water interstitial (H2O or 2 OH) in a-InGaZnO4 (quench rate 270 K ps⁻¹), Fermi level at the conduction band minimum, against water vapour by HSE06 (relaxed in HSE06) (remark: a learned potential made the glass; not checked against measurements, and a related check on crystals missed; without dispersion) => standard deviation over sites beside voids of the formation energy (charge 0, as two hydroxyls) 0.25 eV, standard deviation over sites beside voids of the formation energy (charge 0, as a whole molecule) 0.25 eV